Calculated properties

WO₂Cl₂(100) surface (Cc) / band alignment in G0W0 (on r2SCAN's bands) / E_vac − E_VBM at the G0W0 level 9.43 eV / EA (G0W0, most stable surface) 5.41 eV
B₂SeS(0001) surface (P3̄m1) / band alignment in G0W0 (on r2SCAN's bands) / E_vac − E_VBM at the G0W0 level 6.53 eV / EA (G0W0, most stable surface) 3.43 eV
TiZnBi₂O₆(110) surface (I4mm) / band alignment in G0W0 (on r2SCAN's bands) / E_vac − E_VBM at the G0W0 level 6.21 eV / EA (G0W0, most stable surface) 3.45 eV
PbBiVO5 (C2/m), (110) surface / band alignment in G0W0 (on r2SCAN's bands) / E_vac − E_VBM at the G0W0 level 6.59 eV / EA (G0W0, most stable surface) 2.63 eV
lucabindiite (KAs₄O₆Cl), (0001) slab / band alignment in G0W0 (on r2SCAN's bands) / E_vac − E_VBM at the G0W0 level 7.82 eV / EA (G0W0, most stable surface) 2.15 eV
TiLi₂O₃(101̄) surface (C2/m) / band alignment in G0W0 (on r2SCAN's bands) / E_vac − E_VBM at the G0W0 level 7.45 eV / EA (G0W0, most stable surface) 2.20 eV
Ag2ZrBr6 (R-3), (0001) surface / band alignment in G0W0 (on r2SCAN's bands) / E_vac − E_VBM at the G0W0 level 7.83 eV / EA (G0W0, most stable surface) 4.28 eV
TlSrF5 (C2/c), (110) surface / band alignment in G0W0 (on r2SCAN's bands) / E_vac − E_VBM at the G0W0 level 10.17 eV / EA (G0W0, most stable surface) 4.00 eV
LiGeBO4 (I-4), (100) surface / band alignment in G0W0 (on r2SCAN's bands) / E_vac − E_VBM at the G0W0 level 11.26 eV / EA (G0W0, most stable surface) 3.02 eV
Be₂PoTe(112̄0) surface (R3m) / band alignment in G0W0 (on r2SCAN's bands) / E_vac − E_VBM at the G0W0 level 5.88 eV / EA (G0W0, most stable surface) 3.16 eV
Si₂O₃Cl₂(0001) surface (P321) / band alignment in G0W0 (on r2SCAN's bands) / E_vac − E_VBM at the G0W0 level 10.85 eV / EA (G0W0, most stable surface) 1.10 eV
cristobalite-type BAsO4 (I-4), (100) surface / band alignment in G0W0 (on r2SCAN's bands) / E_vac − E_VBM at the G0W0 level 12.19 eV / EA (G0W0, most stable surface) 3.89 eV
BeZn₃S₄(112̄0) surface (R3m) / band alignment in G0W0 (on r2SCAN's bands) / E_vac − E_VBM at the G0W0 level 7.22 eV
TaZn₂TlO₆(21̄1̄6) surface (R3) / band alignment in G0W0 (on r2SCAN's bands) / E_vac − E_VBM at the G0W0 level 7.43 eV / EA (G0W0, most stable surface) 3.95 eV
SnGaAgS₄(100) surface (I4̄) / band alignment in G0W0 (on r2SCAN's bands) / E_vac − E_VBM at the G0W0 level 7.88 eV / EA (G0W0, most stable surface) 5.14 eV
tetragonal TiPbO₃(100) surface / band alignment in G0W0 (on r2SCAN's bands) / E_vac − E_VBM at the G0W0 level 6.11 eV / EA (G0W0, most stable surface) 2.78 eV; vs experiment: TiPbO3 (P4mm): ionisation energy 6.9 eV (valence band maximum relative to vacuum)
VO₅N(001) surface (P2₁/m) / band alignment in G0W0 (on r2SCAN's bands) / E_vac − E_VBM at the G0W0 level 9.69 eV / EA (G0W0, most stable surface) 6.03 eV
Pb₃Tl₂Cl₁₂(0001) surface (P3̄) / band alignment in G0W0 (on r2SCAN's bands) / E_vac − E_VBM at the G0W0 level 8.97 eV / EA (G0W0, most stable surface) 5.28 eV
InLuI₄(100) surface (P2/c) / G0W0@r2SCAN, with the vacuum from r2SCAN / E_vac − E_VBM at the G0W0 level 6.99 eV / E_vac − E_CBM (G_0W_0) 2.71 eV
PbNa₂Cl₆(0001) surface (P3̄1m) / band alignment in G0W0 (on r2SCAN's bands) / E_vac − E_VBM at the G0W0 level 10.06 eV / EA (G0W0, most stable surface) 6.60 eV
SnBaLi₂S₄(100) surface (I4̄2m) / band alignment in G0W0 (on r2SCAN's bands) / E_vac − E_VBM at the G0W0 level 7.85 eV / EA (G0W0, most stable surface) 3.52 eV
CdPb₂O₂Cl₂(001) surface (C2/m) / band alignment in G0W0 (on r2SCAN's bands) / E_vac − E_VBM at the G0W0 level 6.85 eV / EA (G0W0, most stable surface) 2.98 eV
TiTlSbO₆(0001) surface (P312) / G0W0@r2SCAN, with the vacuum from r2SCAN / E_vac − E_VBM at the G0W0 level 8.52 eV / E_vac − E_CBM (G_0W_0) 5.47 eV
MoO3 (Ima2), (010) surface / band alignment in G0W0 (on r2SCAN's bands) / E_vac − E_VBM at the G0W0 level 9.15 eV / EA (G0W0, most stable surface) 5.68 eV; vs experiment: MoO3 (Pnma): ionisation energy 9.5 eV, electron affinity 6.4 eV
Sillén X1 phase BiBaO₂Br(010) surface / band alignment in G0W0 (on r2SCAN's bands) / E_vac − E_VBM at the G0W0 level 7.32 eV / EA (G0W0, most stable surface) 2.50 eV
Zr₃PbSi₄O₁₆(100) surface (P4̄m2) / band alignment in G0W0 (on r2SCAN's bands) / E_vac − E_VBM at the G0W0 level 9.51 eV / EA (G0W0, most stable surface) 5.47 eV
InTlCl₆(0001) surface (P312) / band alignment in G0W0 (on r2SCAN's bands) / E_vac − E_VBM at the G0W0 level 9.75 eV / EA (G0W0, most stable surface) 5.23 eV
TiCl₂F₂(001) surface (I4/mmm) / band alignment in G0W0 (on r2SCAN's bands) / E_vac − E_VBM at the G0W0 level 9.67 eV / EA (G0W0, most stable surface) 5.92 eV
PbK₂Cl₆(111) surface (Fm3̄m) / band alignment in G0W0 (on r2SCAN's bands) / E_vac − E_VBM at the G0W0 level 8.92 eV / EA (G0W0, most stable surface) 5.53 eV
BiO₄N(010) surface (Pcca) / band alignment in G0W0 (on r2SCAN's bands) / E_vac − E_VBM at the G0W0 level 9.96 eV / EA (G0W0, most stable surface) 5.06 eV
gamma-TaON(110) surface / band alignment in G0W0 (on r2SCAN's bands) / E_vac − E_VBM at the G0W0 level 7.44 eV / EA (G0W0, most stable surface) 3.95 eV
YO(NO3) (Pcca), (010) surface / band alignment in G0W0 (on r2SCAN's bands) / E_vac − E_VBM at the G0W0 level 9.56 eV / EA (G0W0, most stable surface) 3.78 eV